crystal & system & method & remark & result \\
\hline
amorphous Al₂O₃ with 7.2×10¹⁴ OH/cm² & reaction O-[C2H5]* + MoCl5 → O-MoCl4* + [C2H5]Cl at a full inhibitor layer of iodoethane (bound by EtI + H* → C2H5* + HI; 4.5 per nm²), less one molecule per cell,, in-plane cell area 1.11 nm² & HSE06-D3(BJ)//r2SCAN+rVV10 & not checked against measurements; one patch of a glass that a learned potential made; the slab has a lower form & saddle-point energy relative to the isolated reactants 0.32 eV; reaction barrier from the adsorbed state 1.16 eV; reaction energy from the separated reactants to the adsorbed products -2.32 eV; overall reaction energy, separated reactants to separated products -2.10 eV \\
amorphous SiO₂ with 4.1×10¹⁴ OH/cm² & reaction Ru(tmm)(CO)3 → Ru(tmm)(CO)2* + CO (Ru(tmm)(CO)3 = tricarbonyl(trimethylenemethane)ruthenium) at a full inhibitor layer of (3-aminopropyl)triethoxysilane (bound by APTES + H* → SiC7H18NO2* + C2H6O; 1.4 per nm²), less one molecule per cell,, in-plane cell area 1.45 nm² & optB88-vdW//r2SCAN+rVV10 & not checked against measurements; one patch of a glass that a learned potential made; the slab has a lower form & saddle-point energy relative to the isolated reactants 0.74 eV; reaction barrier from the adsorbed state 1.73 eV; change in transition-state energy on inhibition, inhibited minus uninhibited, most favourable site on each surface 0.04 eV; reaction energy from the separated reactants to the adsorbed products 0.48 eV; overall reaction energy, separated reactants to separated products 0.90 eV \\
Ru(0001) (clean surface) & reaction [C4H10O3P]H* + Ru(EtCp)2 → [C4H10O3P]Ru(EtCp)* + EtCpH (Ru(EtCp)2 = bis(ethylcyclopentadienyl)ruthenium) at a full inhibitor layer of butylphosphonic acid (bound by BuPO3H2 → PC4H10O3* + ½ H2; 5.7 per nm²), less one molecule per cell,, in-plane cell area 1.57 nm² & optB88-vdW//r2SCAN+rVV10 & not checked against measurements; from a constrained structure, not a true saddle; the reference layer relaxed to a lower form & saddle-point energy relative to the isolated reactants 3.18 eV; reaction barrier from the adsorbed state 4.13 eV \\
amorphous Ta2O5 with 4.7 OH per nm² & reaction MoCl5 → MoCl4* + Cl* at a full inhibitor layer of aniline (bound by aniline + OH* → C6H6N* + H2O; 3.9 per nm²), 1.27 nm² cell & rev-vdW-DF2//r2SCAN+rVV10 & not checked against measurements; from a constrained structure, not a true saddle; its electronic state is in doubt; one patch of a glass that a learned potential made; the constraint may raise the top; the slab has a lower form & saddle-point energy relative to the isolated reactants 1.69 eV \\
clean TiN(100) surface & reaction CoCp(CO)2 → Co(CO)2* + C5H5* (CoCp(CO)2 = dicarbonyl(cyclopentadienyl)cobalt), in-plane cell area 1.16 nm² & RPBE//r2SCAN+rVV10 & r2SCAN+rVV10 missed its lab check on barriers; a higher saddle may lie on the way; a lower path may exist; the saddle may be that of another motion & saddle-point energy relative to the isolated reactants 1.24 eV \\
a-Si₃N₄ with 4.3 NH₂/nm² and 4.3 NH/nm² & reaction [C2H3O2]* + Hf(OiPr)4 → OiPr* + [C2H3O2]Hf(OiPr)3 (Hf(OiPr)4 = tetraisopropoxohafnium) at a full inhibitor layer of acetic acid (bound by AcOH + NH2* → C2H3O2* + NH3; 4.3 per nm²), less one molecule per cell,, in-plane cell area 1.16 nm² & rev-vdW-DF2//r2SCAN+rVV10 & not checked against measurements; from a constrained structure, not a true saddle; its edge-sharing tetrahedra may be unusually reactive; one patch of a glass that a learned potential made; the slab has a lower form & saddle-point energy relative to the isolated reactants 0.85 eV \\
hydroxylated monoclinic ZrO2(-111), with 4.5 bridging OH per nm² & reaction O-H* + Hf(NMe2)4 → O-Hf(NMe2)3* + HNMe2 (Hf(NMe2)4 = tetrakis(dimethylamido)hafnium) at a full inhibitor layer of aniline (bound by aniline + OH* → C6H6N* + H2O; 2.3 per nm²), less one molecule per cell,, 1.33 nm² cell & optB88-vdW//r2SCAN+rVV10 & not checked against measurements; other bonds change too & saddle-point energy relative to the isolated reactants -2.04 eV; change in transition-state energy on inhibition, inhibited minus uninhibited, most favourable site on each surface 0.18 eV; reaction energy from the separated reactants to the adsorbed products -2.09 eV; overall reaction energy, separated reactants to separated products -2.27 eV \\
W(110) (clean surface) & reaction MoCl5 → MoCl4* + Cl* at a full inhibitor layer of thiophene (bound by thiophene → C4H4S*; 2.7 per nm²), in-plane cell area 1.48 nm² & optB88-vdW//r2SCAN+rVV10 & not checked against measurements; from a constrained structure, not a true saddle & saddle-point energy relative to the isolated reactants -0.85 eV; change in transition-state energy on inhibition, inhibited minus uninhibited, most favourable site on each surface 5.15 eV \\
amorphous WO3 with 4.1 OH per nm² (a model of tungsten's native oxide) & reaction [C5H13O2Si]* + Ru(tmm)(CO)3 → [C5H13O2Si]Ru(tmm)(CO)2* + CO (Ru(tmm)(CO)3 = tricarbonyl(trimethylenemethane)ruthenium) at a full inhibitor layer of trimethoxy(propyl)silane (bound by Si(nPr)(OMe)3 + H* → SiC5H13O2* + CH4O; 2.0 per nm²), less one molecule per cell,, 1.46 nm² cell & optB88-vdW//r2SCAN+rVV10 & not checked against measurements; an unconfirmed saddle; one patch of a glass that a learned potential made & saddle-point energy relative to the isolated reactants 0.92 eV; reaction barrier from the adsorbed state 1.98 eV \\
amorphous HfO₂ with 6.7×10¹⁴ OH/cm² & reaction O-[C4H12NSi]* + Hf(MeCp)2Me2 → O-Hf(MeCp)2Me* + [C4H12NSi]Me (Hf(MeCp)2Me2 = dimethylbis(methylcyclopentadienyl)hafnium) at a full inhibitor layer of bis(dimethylamino)dimethylsilane (bound by SiMe2(NMe2)2 + H* → SiC4H12N* + C2H7N; 1.7 per nm²), in-plane cell area 1.19 nm² & r2SCAN+rVV10 & not checked against measurements; from a constrained structure, not a true saddle; one patch of a glass that a learned potential made; other bonds change too & saddle-point energy relative to the isolated reactants 3.05 eV \\
bare Cu(111) & reaction HfCl4 → HfCl3* + Cl* at a full inhibitor layer of 2,2,6,6-tetramethyl-3,5-heptanedione (enol) (bound by Hthd → C11H19O2* + ½ H2; 1.3 per nm²), less one molecule per cell,, 1.48 nm² cell & r2SCAN+rVV10 & not checked against measurements & saddle-point energy relative to the isolated reactants -1.38 eV; reaction barrier from the adsorbed state 0.13 eV; change in transition-state energy on inhibition, inhibited minus uninhibited, most favourable site on each surface -0.27 eV; reaction energy from the separated reactants to the adsorbed products -1.49 eV \\